Calculated properties

We ran HSE06 on r2SCAN geometries on an O vacancy (charge +1; the missing O was bonded to 1 Ga and 3 Zn; nearest metals Ga at 1.6 Å, Zn at 2.0 Å, Zn at 2.7 Å, Zn at 2.8 Å and Ga at 3.6 Å) in amorphous InGaZnO4 (remark: not checked against measurements; a learned potential made the glass; this form is never the stable one in HSE06) and found that its In, Ga and H hyperfine-induced ESR width (SD of the full spectrum about its centre) is 80.3 mT, its rms width of the whole ESR spectrum from In, Ga and H hyperfine coupling with the dominant nucleus omitted is 3.4 mT and its effective fraction of the ~170-atom cell over which the spin is delocalised (participation ratio) is 0.031.